[r2SCAN+rVV10] near-interface Ge dangling bond backed by three Ge, GeO2 on Ge(001), 1.5 Å into the Ge from interface 2, total charge 0, reaction: Ge-H + HF → Ge-F + H2 (remark: one path at one site in one model; not checked against measurements): E_TS − E_FS = 1.62 eV
[RPBE//rev-vdW-DF2] adsorbed cyclo[CCHCHCHCH] on the Al-terminated NiAl(100) surface (remark: the same calculation in rev-vdW-DF2 missed its lab check): ΔE_f [CH4(g)/H2(g) reference] = 5.93 eV
[G0W0 from r2SCAN + r2SCAN relaxation energies] zircon-type ZrSiO4, substitutional Mo impurity at the Si site (remark: less sure for a partly filled d or f shell; a charge may not be stable; an unsure finite-size correction; the carriers may be the host's own; the host's gap may be too narrow; not converged with the cell's size; not checked against measurements): trap level E_t − E_v (4-/3-) = 6.72 eV
[r2SCAN+rVV10] ZrO2 (polar orthorhombic Pca2₁) doped with Er on 6.25% of the cation sublattice and charge-balanced by vacancies on 1.56% of O sites, (001) film, -2% biaxial strain, Zr30Er2O63 SQS cell, homogeneous polarization switching with polar and spacer layers interchanged (remark: not checked against measurements): polarization switching barrier = 37.2 meV per formula unit, E_reversed − E_initial (dopants fixed in place) = 20.9 meV per formula unit, spontaneous polarization P_s (half the switched charge along c) = 53.6 μC/cm2
[DFT-HSE06] interstitial oxygen near the interfaces of SiO2 on the polar basal faces of 4H-SiC, 0.6 Å into the amorphous SiO2 from interface 2, the C face, (000-1), of 4H-SiC against SiO2, bonded to 1 C + 2 Si at charge +2, bonded to 2 Si at charge -2 (remark: one site in one model; shallow levels aren't counted): trap charge state in equilibrium with E_F at E_v of 4H-SiC = 0.00 e, thermodynamically stable charge state with the Fermi level at the 4H-SiC CBM = -2 e
[optB88-vdW//rev-vdW-DF2] surface reaction Co(CO)2(NO)_ads → Co(CO)2_ads + NO_ads at the Co/Si-terminated (110) surface of CoSi2 (remark: this method puts whole depositions too far uphill): Δ_rE for separately adsorbed species = -0.02 eV
[DFT-r2SCAN] CuPd (Pm-3m, no. 221), (110) cleavage, cleavage across an interplanar gap of 2.11 Å, exposing Cu and Pd atoms on each side: unrelaxed separation energy at an opening displacement of 1.05 Å = 1.960 J m⁻², unrelaxed separation energy at an opening displacement of 1.4 Å = 2.449 J m⁻², unrelaxed separation energy at an opening displacement of 1.9 Å = 2.867 J m⁻², unrelaxed separation energy at an opening displacement of 2.6 Å = 3.130 J m⁻², unrelaxed separation energy at an opening displacement of 3.6 Å = 3.239 J m⁻², ideal work of separation (rigid, fully separated) = 3.263 J m⁻²
[DFT (LDA)] HfO2 (polar orthorhombic Pca2₁) doped with Gd on 6.25% of the cation sublattice and charge-balanced by vacancies on 1.56% of O sites, (111) film, +1% biaxial strain, Hf30Gd2O63 SQS cell, homogeneous polarization switching with polar and spacer layers interchanged (remark: not checked against measurements): E_reversed − E_initial (dopants fixed in place) = 17.5 meV per formula unit, spontaneous polarization P_s (half the switched charge along c) = 48.8 μC/cm2
[transition-state theory on r2SCAN+rVV10] pristine β-Ga2O3(010), etch step *Ga + *OH + HF(g) → *Ga-F + H2O(g) (HF turning OH into H2O; once the site has reacted with 1 HF), simulation cell of 1.37 nm² (remark: not checked against measurements; the products lie above the transition state; the surface is metastable, as it has a lower form): log10 reaction rate (s⁻¹ per free site, from gas, 1 Torr, 600 °C) = 4.7
[HSE06 on r2SCAN geometries] amorphous Ga-Zn mixed oxide with a molar Ga-to-Zn ratio of 1:5, O atom (bonded to 2 Ga and 1 Zn; 3.69 Å from the defect) at interstitial H (charge -1; as H on metal; nearest metals Zn at 1.8 Å, Zn at 1.8 Å, Zn at 2.6 Å, Zn at 2.8 Å and Zn at 2.8 Å) (remark: such values missed their lab check; a learned potential made the glass; usually not the lowest form at this charge; the sign means little, as η is near 1): C_Q (e²qQ/h) of ¹⁷O = 5.41 MHz
[DFT-r2SCAN] amorphous In-Ga-Zn oxide (In:Ga:Zn = 1:2:1), O atom (bonded to 1 In, 1 Ga and 1 Zn; 3.87 Å from the defect) at an O vacancy with one H 2.4 Å away (charge -1; as H on metal; the missing O was bonded to 3 Ga; the metals nearest to the vacant site are Ga at 1.4 Å, Zn at 2.0 Å, Ga at 2.3 Å, Zn at 3.0 Å and Ga at 3.2 Å) (remark: not checked against measurements; a learned potential made the glass; metals trap two of the electrons, and in HSE06 such forms are almost never as stable as charge +1; without the cell's charged background, about 0.2 eV higher per unit of positive charge; with the core hole its sign may differ): initial-state O 1s core-level binding energy shift relative to the O average in the defect-free film = -0.71 eV, initial-state O 1s core-level shift (CLS) from the same atom's binding energy in the pristine structure = -0.01 eV
[DD-PBE0 on HSE06 geometries] diamond cubic Si (Fd-3m, no. 227), Bi-vacancy complex, charge 0, spin 1/2, about Cs symmetry, nucleus: Si with 3 Si at 2.34 to 2.35 Å and 1 Bi at 2.71 Å, 4.57 Å from the atom with the most spin (remark: the ground state is unsure; may be spin-contaminated): Voronoi spin population of the atom = -0.060 electrons
[r2SCAN ΔSCF] amorphous In-Ga mixed oxide with a molar In-to-Ga ratio of 3:1, In atom (neighbours O at 1.99, 2.01, 2.08 and 2.13 Å; nearest metal Ga at 3.14 Å; 2.59 Å from the defect) at interstitial H (charge +1; as a hydroxyl; nearest metals Ga at 2.5 Å, In at 2.6 Å, In at 2.9 Å, In at 3.0 Å and In at 3.1 Å) (remark: not checked against measurements; a learned potential made the glass; without the cell's charged background, about 0.2 eV higher per unit of positive charge): In 3d core-level shift (CLS) from the mean In binding energy in the pristine film = 0.75 eV
[DFT-r2SCAN] amorphous Ga-Zn mixed oxide with a molar Ga-to-Zn ratio of 5:1, O atom (bonded to 3 Ga; 3.26 Å from the defect) at interstitial H (charge -1; as a hydroxyl; nearest metals Ga at 2.3 Å, Ga at 2.3 Å, Zn at 3.0 Å, Ga at 3.0 Å and Ga at 3.1 Å) (remark: not checked against measurements; a learned potential made the glass; the structure isn't a minimum in HSE06; metals trap two of the electrons; without the cell's charged background, about 0.2 eV higher per unit of positive charge; with the core hole its sign may differ): initial-state O 1s core-level binding energy shift relative to the O average in the defect-free film = -0.08 eV, initial-state O 1s core-level shift (CLS) from the same atom's binding energy in the pristine structure = -0.12 eV
[DD-PBE0 on HSE06 geometries] bixbyite Y2O3, substitutional Sb impurity at the Y site, charge -3, spin 1/2, on the Y site with 6 O at a mean 2.28 Å, about C2 symmetry, nucleus: Sb with 2 O at 2.15 to 2.16 Å, part of the defect and with the most spin (remark: this charge is never the stable one; the isotropic part lacks core polarization): ¹²¹Sb isotropic hyperfine parameter a = -430 MHz, axial hyperfine parameter b of ¹²¹Sb (A∥ = A_iso + 2b) = 410 MHz
[r2SCAN with semicore states] amorphous 10:1:1 indium-gallium-zinc oxide, O atom (bonded to 2 In, 1 Ga and 1 Zn at 1.91 to 2.40 Å), no defects, quench #7 (remark: such values missed their lab check; a learned potential made the glass): C_Q (e²qQ/h) of ¹⁷O = -2.43 MHz
[HSE06 on r2SCAN+rVV10 geometries] wurtzite ZnS alloyed with Mg at 16.7% of the cation sites, 0 GPa, one Zn40Mg8S48 quasirandom supercell, spatially uniform +P to −P switching through P6_3/mmc: theoretical band gap (at the transition state) = 2.7 eV
[r2SCAN+rVV10] α-cristobalite SiO2(101) with 4.9 single silanols per nm², band of the bend of OH bonded to Si (mixed with the Si-O stretch of OH bonded to Si; motion of the slab's own bonds; 3 modes per cell) at the reacting site after the step Ga-O-H* + HfCl4 → Ga-O-HfCl3* + HCl (earlier: GaMe3 binds at O-H and loses Me as CH4, then H2O replaces the grafted group's Me with OH, releasing CH4 (twice)), 1.6 nm² cell (remark: not checked against measurements; the product may have lower forms): IR intensity per cell with the field normal to the surface = 220 km/mol
[LC-ωPBE-D3(BJ)/SMD//B3LYP-D4 with no outer waters] NH2OH binding to [Zn(NH2OH)2(H2O)4]²⁺ in water (giving [Zn(NH2OH)3(H2O)3]²⁺ + H2O), ligand, in any protonation state: hydroxylamine (remark: the same calculation in ωB97M-V/SMD missed its lab check; the method's mean absolute error on like measurements is 10.4 log units; a structure keeps a stray imaginary mode): log10 K_assoc at T = 25 °C = 2.2
[HSE06 on r2SCAN geometries] amorphous 1:4:1 indium-gallium-zinc oxide, In atom (bonded to 6 O; 3.95 Å from the defect) at an O vacancy (charge +2; the missing O was bonded to 1 In and 2 Ga; nearest metals Ga at 2.1 Å, In at 2.1 Å, Ga at 2.6 Å, Ga at 3.0 Å and In at 3.5 Å) (remark: such values missed their lab check, which had only other elements; a learned potential made the glass): quadrupole coupling constant C_Q of ¹¹⁵In = -137 MHz
[LAK on r2SCAN geometries] amorphous In-Ga-Zn oxide (In:Ga:Zn = 4:2:3), O atom (bonded to 3 In and 1 Zn; 3.50 Å from the defect) at an O vacancy holding one H (charge -1; as H on metal; the missing O was bonded to 3 In and 1 Zn; nearest metals In at 2.0 Å, In at 2.0 Å, Zn at 2.3 Å, In at 2.7 Å and Zn at 3.2 Å) (remark: such values missed their lab check; a learned potential made the glass; it may ionize in a larger cell; metals trap two of the electrons, and in HSE06 such forms are almost never as stable as charge +1): C_Q (e²qQ/h) of ¹⁷O = 2.07 MHz
[rev-vdW-DF2] reaction Hf(MeCp)2(NH)* → Hf(MeCp)2* + NH* on Hf/N-terminated HfN(100) (remark: this method missed its lab check; an adsorbate's ring lies on the surface, and has nearly left its metal; the barrier may be far too high, as the path may not begin at the reactant's lowest pose): intrinsic activation energy of the surface step, from the adsorbed reactant = 2.18 eV
[r2SCAN+rVV10] bare GaAs(110), etch step *AsH + HCl(g) → Cl (on 1 Ga) + *AsH-H (HCl splitting its H-Cl bond; once the site has reacted with 1 HCl), 1.35 nm² cell (remark: not checked against measurements; a barrierless path may exist): barrier height ΔE‡ above the adsorbed pre-reaction complex = 0.86 eV, E_TS (relative to separated reactants) = 0.10 eV, E_a (reverse) = 0.54 eV
[r2SCAN with HSE06 band edges] monoclinic ZrO2 (P21/c), interstitial Si (remark: a lower state may be missing; such peaks were too low in GaN): vertical emission energy for radiative hole capture by the +2 state = 1.67 eV